La3CoAl3Sn2 in P31m, neutral La vacancy, 27-atom cell, from the pure elements
functional: PET-OMat-S (machine-learned potential)
E_form: 3.0 eV